First-principles data

r²SCAN predicts that TiSi2O6 [Pbca] has an effective mass of holes in the b direction of 3.2 m₀, an effective mass of holes in the c direction of 4.8 m₀ and a hole effective mass along the a axis of 9.7 m₀. r²SCAN predicts that Ag2GeS3 [P2_1/c] has a hole effective mass at 12° from the normal to the ab plane of 1.6 m₀, a hole mass 12° off the a-axis of 2.3 m₀ and an effective mass of holes in the b direction of 2.6 m₀. r2SCAN+rVV10 gives CH2N4O [P4_12_12] a hole effective mass in the ab plane of 16 m₀ and an effective mass of holes in the c direction of 10 m₀. r2SCAN+rVV10 gives LaHIBr [R3m] a hole effective mass in the ab plane of 1.1 m₀ and an effective mass of holes in the c direction of 5.3 m₀. r2SCAN+rVV10 gives RbAgNpBr6 [P-31c] a hole effective mass in the ab plane of 6.2 m₀ and an effective mass of holes in the c direction of 27 m₀. r2SCAN+rVV10 gives YAlSe3 [Pm] an effective mass of holes in the b direction of 0.37 m₀, a hole effective mass at 9° from [101] of 3.2 m₀ and a hole effective mass at 8° from [10−1] of 7.8 m₀. r²SCAN gives dilithium chromate [R-3] a hole effective mass in the ab plane of 15 m₀ and an effective mass of holes in the c direction of 14 m₀. r²SCAN gives dilithium cuprate [C2/m] an effective mass of holes along c* of 2.7 m₀, an effective mass of holes in the b direction of 7.3 m₀ and a hole effective mass along the a axis of 22 m₀. r2SCAN+rVV10 gives C8H5ClN2O [P2_1/c] an effective mass of holes in the b direction of 2.2 m₀ and a hole mass 3° off the a-axis of 18 m₀. r²SCAN predicts that Ag3In(AsO4)2 [C2/m] has a hole effective mass at 13° from the normal to the ab plane of 2.6 m₀, an effective mass of holes in the b direction of 5.2 m₀ and a hole mass 13° off the a-axis of 11 m₀. r2SCAN+rVV10 predicts that Rb3PmSm2S6 [C2/m] has an effective mass of holes in the b direction of 0.65 m₀, a hole effective mass along the a axis of 0.65 m₀ and an effective mass of holes along c* of 3.9 m₀. r2SCAN+rVV10 predicts that Sr2CdBiSb [Cmc2_1] has an effective mass of holes in the c direction of 0.20 m₀, a hole effective mass along the a axis of 0.58 m₀ and an effective mass of holes in the b direction of 0.66 m₀. r2SCAN+U+rVV10 predicts that MnGa2Br4Cl4 [C2/m] has an effective mass of holes in the b direction of 2.2 m₀ and a hole effective mass at 16° from [10−1] of 6.0 m₀. r2SCAN+U+rVV10 predicts that RbMnGeBr5 [C2/c] has an effective mass of holes in the c direction of 0.29 m₀, an effective mass of holes in the b direction of 4.5 m₀ and a hole effective mass along a* of 8.8 m₀. r2SCAN+rVV10 gives FrSH [I4/m] a hole effective mass in the ab plane of 3.1 m₀ and an effective mass of holes in the c direction of 1.0 m₀. r2SCAN+U predicts that Sr6AlMo3O14 [C2] has a m*_h (∥ [10−1]) of 1.9 m₀ and a m*_h (∥ [101]) of 6.5 m₀.